Simulation summary

vdW-DF2 gives SrBaAsI [R3m, #160] (-1.6% isotropic strain within the (11-20) plane) an energy difference ΔE with respect to the unstrained lattice of 3.498 meV per atom and a mean biaxial stress (tension positive) of -0.831 GPa.
PET-OMAD-S (machine-learned potential) predicts that Ga3RuCaLi [R3m, #160] (-0.75% isotropic strain within the (0001) plane) has an energy difference ΔE with respect to the unstrained lattice of 0.834 meV per atom and a mean biaxial stress (tension positive) of -1.033 GPa.
PET-OMAD-S (machine-learned potential) gives Ga3In2As2Sb3 [R3m, #160] (-0.5% isotropic strain within the (10-10) plane) an energy difference ΔE with respect to the unstrained lattice of 0.442 meV per atom and a mean biaxial stress (tension positive) of -0.485 GPa.
r2SCAN gives Sr2PbO4-type SnCd2O4 (ε_[001] = +2.25%, uniaxial) an energy difference ΔE with respect to the unstrained lattice of 4.117 meV per atom and a uniaxial stress (tension positive) of 4.557 GPa.
PBEsol predicts that GeSiN2O [Cm] (+1.5% biaxial strain in the (001) plane) has an energy difference ΔE with respect to the unstrained lattice of 4.690 meV per atom and a mean biaxial stress (tension positive) of 3.886 GPa.
PBEsol predicts that InGaZnO4 [R3m] (-0.5% biaxial strain in the (10-10) plane) has an energy difference ΔE with respect to the unstrained lattice of 0.601 meV per atom and a mean biaxial stress (tension positive) of -1.194 GPa.
GFN1-xTB (tight binding) gives ordered InAs0.8Sb0.2 [I-4, #82] (strained +2.4% in shear between [001] and [110]) an energy difference ΔE with respect to the unstrained lattice of 0.865 meV per atom and a τ of 0.403 GPa.
PET-OMat-S (machine-learned potential) predicts that tetragonal NbLaO4 (ε_[001] = -1.5%, uniaxial) has an energy difference ΔE with respect to the unstrained lattice of 1.258 meV per atom and a uniaxial stress (tension positive) of -1.862 GPa.
PET-MAD-S 1.6 (machine-learned potential) gives Cr2Co [Fd-3m] (-0.5% biaxial strain in the (111) plane) an energy difference ΔE with respect to the unstrained lattice of 0.760 meV per atom and a mean biaxial stress (tension positive) of -2.124 GPa.
HISS gives AlB4N4P [R3m, #160] (strained +2.4% in shear between [11-20] and [1-100]) an energy difference ΔE with respect to the unstrained lattice of 3.013 meV per atom and a τ of 5.166 GPa.
PBEsol predicts that Ga2S2Te [I41md, #109] (+3% strain along the [100] axis, no transverse cell relaxation) has an energy difference ΔE with respect to the unstrained lattice of 3.990 meV per atom and a uniaxial stress (tension positive) of 1.663 GPa.
PET-OMAD-S (machine-learned potential) predicts that RuLaNaH6 [F-43m, #216] (strained +2.25% in shear between [001] and [110]) has an energy difference ΔE with respect to the unstrained lattice of 0.281 meV per atom and a τ of 0.506 GPa.
r2SCAN predicts that hexagonal-diamond Ge [P63/mmc] (+2.4% biaxial strain in the (11-20) plane, other dimensions held) has an energy difference ΔE with respect to the unstrained lattice of 13.93 meV per atom and a mean biaxial stress (tension positive) of 3.866 GPa.
vdW-DF3-opt2 gives BiCa [P63/mmc, #194] (+1.6% isotropic strain within the (0001) plane) (remark: doubtful) an energy difference ΔE with respect to the unstrained lattice of 4.345 meV per atom.
PBEsol predicts that rock-salt GaN [Fm-3m] (+2% uniaxial strain along [001], other dimensions held) has an energy difference ΔE with respect to the unstrained lattice of 3.734 meV per atom and a uniaxial stress (tension positive) of 6.332 GPa.
GAM gives SnPb4S4Se [R-3m, #166] (+2% isotropic strain within the (0001) plane) an energy difference ΔE with respect to the unstrained lattice of 5.241 meV per atom and a mean biaxial stress (tension positive) of 1.466 GPa.